Simulation summary

formula, case, method, remark, "infrared intensity (per cell, field normal to the surface) [km/mol]"
Q³ α-cristobalite SiO2(101) surface (4.9 SiOH nm⁻²), "band of the bend of SH bonded to Mo (one mode per cell) at the reacting site after the step O-MoCl4* + H2S → O-MoCl3(SH)* + HCl (earlier: MoCl5 binds at O-H and loses Cl as HCl), A_cell = 1.6 nm²", DFT (PBEsol), not checked against measurements; the product may have lower forms, 1.5